First-principles data

Crystal & Space group & Case & expt. & Theory & Remark & Result \\
\hline
CH3OH on Ru(0001) in the presence of preadsorbed EtCp (1.3 ligands/nm²) & - & lateral cell area: 1.59 nm² & - & optB88-vdW//rev-vdW-DF2 & the same calculation in rev-vdW-DF2 missed its lab check on clean surfaces; the clean surface's cell may differ in width & adsorption energy difference from the bare surface (positive if weaker) 0.09 eV \\
gallium mononitride & - & N-site As (AsN), defect charge +1, spin moment 1 μ_B, scattering by free carriers excluded, direction-averaged & - & PBEsol (partly with r²SCAN force constants) + T-matrix and Boltzmann transport & the same calculation in r2SCAN missed its lab check on dopants that give free carriers; the defect's scattering is probably a little low; leaves out scattering by the defect's spin or reorientation; rough, as its electronic state depends on the k-points; sensitive to a small gap between the defect's levels & phononic thermal conductivity at 300 K with 1 × 10¹⁷ defects per cubic centimeter 224 W/(m K); phonon heat conductivity for 1 × 10¹⁸ defects per cubic centimetre at 300 K 218 W/(m K); κ_lat(300 K) at a defect concentration of 1×10¹⁹ cm⁻³ 180 W/(m K); lattice thermal conductivity at 300 K for a defect concentration of 1 × 10²⁰ cm⁻³ 89.2 W/(m K) \\
gas-phase dissociative electron attachment e⁻ + InMe2(OH) → InMe2⁻ + OH & - & - & - & ωB97M-V//ωB97X-D3(BJ) & not checked against measurements & E_th (thermochemical, 0 K) 2.76 eV \\
α-cristobalite SiO2(101) surface with 4.9 single silanols/nm² & - & etch step (*O)3Si(NH2) + HF(g) → (*O)3SiF + NH3(g) (HF replacing NH2), 1.63 nm² slab model & - & transition-state theory on r²SCAN+rVV10 & this method missed its lab check on barriers & base-10 logarithm of the reaction rate in s⁻¹ per unoccupied site, starting from the gaseous reactant at 1 Torr and 250 °C 0.1; base-10 logarithm of the reaction rate in s⁻¹ per unoccupied site, starting from the gaseous reactant at 1 Torr and 600 °C 0.9; base-10 logarithm of the first-order rate constant in s⁻¹ for reaction of the adsorbed reactant at 25 °C -5.2; base-10 logarithm of the first-order rate constant in s⁻¹ for reaction of the adsorbed reactant at 250 °C 2.5; base-10 logarithm of the first-order rate constant in s⁻¹ for reaction of the adsorbed reactant at 600 °C 6.6 \\
α-aluminium oxide & R-3c & Al-site Cr (CrAl), μ_tot(q = +2) = 1 μB, μ_tot(q = +1) = 2 μB & - & DFT-r2SCAN & this method missed its lab check & (2+/+) thermodynamic transition level above the valence band edge 0.02 eV; (2+/+) thermodynamic transition level below the conduction band edge 7.13 eV \\
amorphous Ga-Zn oxide (Ga:Zn = 2:1) & - & O atom (bonded to 3 Ga; 2.91 Å from the defect) at an O vacancy (charge 0; the missing O was bonded to 3 Ga; nearest metals Ga at 1.4 Å, Ga at 1.6 Å, Ga at 2.3 Å, Ga at 3.4 Å and Zn at 3.4 Å) & - & HSE06 on r²SCAN geometries & such values missed their lab check; a learned potential made the glass & C_Q (e²qQ/h) of ¹⁷O 5.49 MHz \\
the reaction NH3* + F* → NH2* + HF* on Si-terminated NiSi2(111) & - & - & - & optB88-vdW//rev-vdW-DF2 & the same calculation in rev-vdW-DF2 missed its lab check; no saddle was found on the path; the top lies below the separated reactants or products & energy of the highest point on the proposed path relative to the reactants adsorbed separately 0.98 eV \\
Sr + Pb system (two neutral atoms in free space) & - & lowest electronic state found, relative to the separated-atom limit & - & scalar-relativistic LDA & not checked against measurements & two-body interaction energy at 0.8 Å separation 713.8 eV; two-body interaction energy at 0.9 Å separation 441.3 eV; two-body interaction energy at 1 Å separation 280.7 eV \\
an isolated pair of neutral C and Hg atoms & - & lowest electronic state found, the interaction energy over the bare nuclei's repulsion & - & scalar-relativistic r²SCAN & not checked against measurements & screening function Φ(R = 1.8 Å) -8.37e-05; screening function Φ(R = 2 Å) -0.000265 \\
baddeleyite-type hafnium dioxide & - & Hf-site Ag (AgHf), μ_tot(q = 0) = 1 μB, μ_tot(q = -1) = 0 μB & - & DFT-HSE06 & one charge is never the lowest (negative U); such values missed their lab check & 1D effective phonon energy ħΩ, charge 0, 0/-1 CCD 28 meV; reorganisation energy λ for q = -1, starting at the q = 0 equilibrium geometry 1.48 eV; S (q = -1, from the q = 0 geometry) 44; 1D effective phonon energy ħΩ, charge -1, 0/-1 CCD 30 meV; 0 K emission peak width (FWHM) for capture of a CBM electron by the 0 charge state 0.58 eV \\
amorphous-phase InGaZnO4 & - & O atom (neighbours Ga at 1.81 Å (which has 4 O), Zn at 1.97 Å (5 O), In at 2.10 Å (4 O); 3.81 Å from the defect) at interstitial H (charge -1; as H on metal; nearest metals Ga at 1.8 Å, In at 2.0 Å, Zn at 2.3 Å, Ga at 2.9 Å and In at 3.2 Å) & - & LAK on r²SCAN geometries & such values missed their lab check; a learned potential made the glass; usually not the lowest form at this charge; includes a lasting rearrangement of the glass & C_Q (e²qQ/h) of ¹⁷O 4.94 MHz; quadrupole asymmetry parameter η 0.47 \\
bare Mo(110) & - & full inhibitor layer of pyridine (bound by pyridine → C5H4N* + ½ H2), 1.54 nm² cell, 4.6 molecules per nm² & - & rev-vdW-DF2//r²SCAN+rVV10 & r2SCAN+rVV10 missed its lab check on layers' densities and losses & mean reaction energy per molecule -1.75 eV; energy change on re-adsorption of the most loosely bound inhibitor molecule -0.96 eV \\
amorphous In-Ga-Zn oxide (In:Ga:Zn = 10:1:1) & - & H atom (of a hydroxyl; nearest O at 0.971 and 2.51 Å; its O has In at 2.17 Å (which has 5 O), In at 2.20 Å (6 O), In at 2.31 Å (6 O)) at interstitial H (charge -1; as a hydroxyl; nearest metals In at 2.5 Å, In at 2.6 Å, In at 2.8 Å, In at 2.8 Å and Zn at 3.4 Å) & - & LAK on r²SCAN geometries & such values missed their lab check, which had only other elements; a learned potential made the glass; it may ionize in a larger cell; metals trap two of the electrons, and in HSE06 such forms are almost never as stable as charge +1 & ²H C_Q 0.286 MHz; quadrupole asymmetry parameter η 0.01 \\
wurtzite ZnO & P63mc & N on O's site next to a vacancy of O, in its lowest form at each charge & - & DD-r²SCAN & not checked against measurements & lowest eigenvalue of the elastic dipole tensor in charge state +1, with the Fermi level at the VBM (positive for lattice expansion) 9.8 eV; intermediate principal double-force moment of the defect (elastic dipole, positive = expansive), charge +1, Fermi level at the top of the valence band 12.6 eV; maximum eigenvalue of the elastic dipole tensor P_ij for q = +1 and E_F = E_VBM (positive = expansive) 13.7 eV \\
gaseous HfF(NH3)⁺ & - & singlet, cation of: amminefluorohafnium & - & ωB97X-D3(BJ) & - & energy of zero-point vibrations 1.081 eV; lowest vibrational frequency in the harmonic approximation 76 cm⁻¹; highest harmonic frequency 3521 cm⁻¹ \\
gaseous H2CN & - & name: methaniminyl radical & - & B2GP-PLYP-D3(BJ)//ωB97X-D3(BJ) & not checked against measurements & vertical IE 10.65 eV; first adiabatic ionization energy (cation relaxes to a rearranged structure) 7.33 eV; vertical electron affinity 0.33 eV; vertical electron detachment energy of the anion 0.55 eV \\
Cl⁺ fragment ion production via e⁻ + GaCl3(CO) → GaCl2(CO) + Cl⁺ + 2e⁻ in the gas phase & - & - & - & PBE0-D3(BJ)//ωB97X-D3(BJ) & not checked against measurements & E_th (thermochemical, 0 K) 17.18 eV \\
cleavage of hydrogen from surface-bound CH3CNCH3, with CH3CNCH2 and H both staying adsorbed, on θ-CuAl2(001) terminated by aluminum & - & - & - & harmonic transition-state theory on rev-vdW-DF2 & this method missed its lab check on barriers & 200 °C forward rate constant, log10(k/s⁻¹) 4.4; 300 °C forward rate constant, log10(k/s⁻¹) 5.8; 400 °C forward rate constant, log10(k/s⁻¹) 6.8; log10 of the reverse reaction rate per site in s⁻¹ at unit coverages and 300 °C 7.8 \\
NH adlayer on the Si-terminated C49-TiSi2(021) surface (a < c < b) & - & lateral cell area: 1.36 nm² & - & RPBE//rev-vdW-DF2 & not checked against measurements; the surface itself rearranges & average formation energy per adsorbate with respect to NH3 and H2 gases, 14.7 adsorbates/nm² 0.01 eV; average formation energy per adsorbate with respect to NH3 and H2 gases, 15.5 adsorbates/nm² 0.06 eV \\
Lu3Os & Pnma & r2SCAN structure, axes c < a < b & - & r²SCAN with spin–orbit coupling & - & a-axis ρ₀λ figure of merit in the constant-mean-free-path approximation 43.7 ×10⁻¹⁶ Ω m²; product of bulk resistivity and electron mean free path for current along b, with constant mean free path 35.0 ×10⁻¹⁶ Ω m²; ρλ along the c axis at constant λ 40.5 ×10⁻¹⁶ Ω m²; resistivity-mean free path product ρλ in the constant-λ approximation (from the orientationally averaged conductivity) 39.4 ×10⁻¹⁶ Ω m² \\
cubic scandium trialuminide & Pm-3m & P interstitial defect (P_i), preferred site, P with 5 Al and 4 Sc as neighbors, host Al displaced from regular lattice positions & - & DFT-r2SCAN & - & smallest ħω of the three localized P modes in a rigid host lattice 30 meV; ħω_2 of P in the frozen host (ω_1 ≤ ω_2 ≤ ω_3) 30 meV; highest vibrational mode energy ħω of P (host atoms fixed) 48 meV \\
titanium(III) nitride & - & - & formation enthalpy = -336.6 kJ/mol, or -1.744 eV/atom (NaCl type) & optB88-vdW//rev-vdW-DF2 & not checked against measurements & E_form -1.93 eV atom⁻¹ \\
reaction WCp2* + H* → W(Cp)* + CpH* on W(110) & - & - & - & optB88-vdW//rev-vdW-DF2 & this method puts whole depositions too far uphill & surface reaction energy ΔE, each adsorbate in its own cell 0.56 eV \\
4H-carborundum & - & Cl–vacancy complex (ClC–VSi), 4H polytype, charge +2, spin 3/2, on the hexagonal site of Si and the quasi-cubic site of C, about Cs symmetry, nucleus: Si with 4 C at 1.84 to 1.89 Å, 1.84 Å from the atom with the most spin, mean of 4 alike & - & PBEsol on HSE06 geometries & a state with opposed spins is lower; the ground state is unsure; the isotropic part lacks core polarization & isotropic hyperfine constant a(²⁹Si) 8.23 MHz; axial component b of the ²⁹Si hyperfine tensor (A∥ = a + 2b) 0.14 MHz \\